DFT results

Q: What does r2SCAN give for a (001) slab of Co₃PtNi₂ (I4₁/amd, No. 141) (film thickness 21.0 Å)?
A: The electronic DOS in a window of about ±0.2 eV centered on the Fermi energy is 0.799 states/eV per atom, the spin polarisation of the electronic states near the Fermi level is -67.07 % and the max. atomic spin moment ms is 2.190 Bohr magnetons.

Q: What does WC give for the (10-10) surface of Cu3Al (P63/mmc) (8.9 Å film)?
A: The electronic DOS in a window of about ±0.2 eV centered on the Fermi energy is 0.305 states/eV per atom.

Q: What does r2SCAN give for a thin film exposing the (100) face of BaAuSn (around 10 Å in thickness, indices relative to the ordered structure's axes, outermost Sn exchanged for Sb)?
A: The electronic DOS in a window of about ±0.2 eV centered on the Fermi energy is 0.282 states/eV per atom.

Q: What does PBEsol give for the (110) surface of Nb5Pd4Au (P4/mmm) (5.9 Å film)?
A: The electronic DOS in a window of about ±0.2 eV centered on the Fermi energy is 0.805 states/eV per atom.

Task: estimate the LDA result for Sr₂Ag₂Ge (C2/c, No. 15).
Answer: electronic DOS in a window of about ±0.2 eV centered on the Fermi energy 0.256 states/eV per atom

Q: What does PBEsol give for CaRuCoAs2 (I-4m2)?
A: The electronic DOS in a window of about ±0.2 eV centered on the Fermi energy is 0.451 states/eV per atom, the arithmetic mean of the Voigt and Reuss shear moduli is 36.82 GPa, the VRH Young's modulus is 93.67 GPa, the second-order elastic constant C11 is 197.3 GPa, the second-order elastic constant C12 is 88.59 GPa and the second-order elastic constant C13 is 63.61 GPa.

Task: estimate the HSEsol+SOC result for RuPdAs (F4̄3m, No. 216).
Answer: electronic DOS in a window of about ±0.2 eV centered on the Fermi energy 0.362 states/eV per atom and mean Fermi speed 7.800 10⁵ m/s

Q: What does r2SCAN give for a (101̄0) slab of Hf₃RhCo₂Al₃ (P6̄2m, No. 189) (film thickness 11.9 Å)?
A: The electronic DOS in a window of about ±0.2 eV centered on the Fermi energy is 0.683 states/eV per atom.

Task: estimate the HSE06 result for a (110) slab of Ti₃CuZn₂ (P4/mmm, No. 123) (film thickness 3.9 Å).
Answer: electronic DOS in a window of about ±0.2 eV centered on the Fermi energy 0.997 states/eV per atom

Q: What does PBEsol give for a thin film exposing the (100) face of YTi₂Ir₂ (around 8 Å in thickness, indices relative to the ordered structure's axes, outermost Ir exchanged for Co)?
A: The electronic DOS in a window of about ±0.2 eV centered on the Fermi energy is 1.313 states/eV per atom.

Task: estimate the PBEsol result for La₆In₂N (Fm3̄m, No. 225).
Answer: electronic DOS in a window of about ±0.2 eV centered on the Fermi energy 0.974 states/eV per atom, arithmetic mean of the Voigt and Reuss shear moduli 27.24 GPa, VRH Young's modulus 67.30 GPa, second-order elastic constant C11 77.83 GPa, second-order elastic constant C12 24.65 GPa and second-order elastic constant C44 27.68 GPa

Task: estimate the LDA result for a thin film exposing the (110) face of SrCaPtAu (thickness ≈ 8 Å, Cu substituted for the outermost Au) (remark: doubtful).
Answer: electronic DOS in a window of about ±0.2 eV centered on the Fermi energy 0.435 states/eV per atom

Q: What does r2SCAN+D3(BJ) give for a (101̄1) slab of Ca₄Ag₂Ga (R3̄m, No. 166) (film thickness 8.8 Å)?
A: The electronic DOS in a window of about ±0.2 eV centered on the Fermi energy is 0.500 states/eV per atom.

Q: What does r2SCAN+rVV10 give for a (112̄0) slab of CoCu₂Al₃ (P3m1, No. 156) (film thickness 4.1 Å)?
A: The electronic DOS in a window of about ±0.2 eV centered on the Fermi energy is 0.377 states/eV per atom, the spin polarisation of the electronic states near the Fermi level is -6.38 % and the max. atomic spin moment ms is 1.733 Bohr magnetons.

Task: estimate the rev-vdW-DF2 result for a (010) slab of Ti₄W (P2₁/m, No. 11) (film thickness 9.1 Å).
Answer: electronic DOS in a window of about ±0.2 eV centered on the Fermi energy 1.609 states/eV per atom

Task: estimate the rVV10 result for a sheet of HfNbS2Te2 (P2/m) (1 layer).
Answer: electronic DOS in a window of about ±0.2 eV centered on the Fermi energy 0.633 states/eV per atom